DFT results

Q: What does G₀W₀@r²SCAN (with r²SCAN's spin-orbit coupling added) give for orthorhombic BiSbSe₃ (space group Pnma)?
A: The lowest direct bandgap relative to the fundamental bandgap (one-shot GW with spin-orbit interaction) is 0.06 eV.

Q: What does G₀W₀@r²SCAN (with r²SCAN's spin-orbit coupling added) give for Bi₂SrO₆ (space group P3̄1m)?
A: The lowest direct bandgap relative to the fundamental bandgap (one-shot GW with spin-orbit interaction) is 0.19 eV.